We ran PBE on ScSI in P3m1 and found that its formation enthalpy is -1.59 eV atom⁻¹.
When NiCoO3 in R-3m is calculated with r2SCAN, the mass density is 5.77 g/cm3, the formation energy ΔEcp relative to the most competing phases is 188 meV per atom and the atomisation energy per atom is 4.59 eV atom⁻¹.
When Na3SbS4 in Cmc2_1 is calculated with PBE, the mass density is 2.75 g/cm3 and the atomisation energy per atom is 3.05 eV atom⁻¹.
When NaFe2O2N in Cc is calculated with r2SCAN, the average volume per atom is 12.7 A^3/atom.
When Mg3TeS2 in Cmc21 is calculated with r2SCAN, the mass density is 2.83 g/cm3, the formation energy ΔEcp relative to the most competing phases is 36 meV per atom and the atomisation energy per atom is 3.65 eV atom⁻¹.
We ran r2SCAN+U on cryolite-type Na3VF6 (remark: the magnetic order is undecided) and found that its maximum atomic magnetic moment μ_max is 1.54 Bohr magnetons, its saturation magnetization is 0.19 T and its magnetic energy difference ΔE = E_other − EFM (lowest-energy other order) is 0.0 meV per magnetic atom.
We ran r2SCAN+rVV10 on TiCl3 in P-62c and found that its mass density is 2.85 g/cm3, its formation energy ΔEcp relative to the most competing phases is 37 meV per atom and its atomisation energy per atom is 4.16 eV atom⁻¹. As measured, TiCl3 (phase not stated) has a density of 2.66 g/cm³ (298 K) and a cohesive energy of 3.93 eV per atom (heats of formation).
We ran r2SCAN on CaBe2AsP in Pnma and found that its average volume per atom is 16.3 A^3/atom.
We ran HSE06 on Ba2RhNbO6 in Fm-3m and found that its calculated minimum direct band gap is 2.87 eV and its mass density is 7.18 g/cm3.
When BaCuVSe4 in I-4 is calculated with r2SCAN, the ε∞ (r2SCAN) is 8.71.
When RbLiLu2O4 in Amm2 is calculated with r2SCANh, the calculated minimum direct band gap is 4.61 eV and the mass density is 6.80 g/cm3.
We ran r2SCAN on CaMnSi in P4/nmm and found that its formation enthalpy is -0.53 eV atom⁻¹.